{"formula": "Re2GaAlSi2", "sg": "Pmma", "case": "(1 1 3) surface plane", "xc": "r2SCAN meta-GGA", "specific surface energy [J/m^2]": 2.37}
{"formula": "GaZr6N4", "sg": "Cmcm", "case": "(0 0 1) surface plane", "xc": "r2SCAN meta-GGA", "specific surface energy [J/m^2]": 1.97}
{"formula": "MnCoNiGe", "sg": "F-43m", "case": "(3 3 1) surface plane", "xc": "r2SCAN meta-GGA", "specific surface energy [J/m^2]": 1.88}
{"formula": "KNa2VO4", "sg": "I-42m", "case": "(1 0 0) surface plane", "xc": "r2SCAN meta-GGA", "specific surface energy [J/m^2]": 0.61}
{"formula": "Na8SiO6", "sg": "P63cm", "case": "(0001) surface plane", "xc": "r2SCAN meta-GGA", "remark": "may be polar", "specific surface energy [J/m^2]": 0.65}
{"formula": "Y7CdGa16", "sg": "P6/mmm", "case": "(11-22) surface", "xc": "r2SCAN meta-GGA", "specific surface energy [J/m^2]": 1.12}
{"formula": "Pd5Au4Al", "sg": "Cmmm", "case": "(1 5 1) surface plane", "xc": "GGA-PBEsol", "specific surface energy [J/m^2]": 1.36}
{"formula": "ScAg3Hg4", "sg": "Im-3m", "case": "(2 1 1) surface plane", "xc": "r2SCAN meta-GGA", "specific surface energy [J/m^2]": 0.63}
{"formula": "YSc2Ge6SbTe12", "sg": "C2/m", "case": "(11-1) surface", "xc": "r2SCAN+rVV10", "specific surface energy [J/m^2]": 0.44}
{"formula": "Mg2TlSn2As5", "sg": "P1", "case": "(1 1 0) surface plane", "xc": "r2SCAN meta-GGA", "specific surface energy [J/m^2]": 0.65}
{"formula": "Mg4Te3Se", "sg": "I-42m", "case": "(1 1 4) surface plane", "xc": "r2SCAN+rVV10", "specific surface energy [J/m^2]": 0.67}
{"formula": "Mo3N3H", "sg": "P321", "case": "(0001) surface plane", "xc": "r2SCAN meta-GGA", "specific surface energy [J/m^2]": 0.10}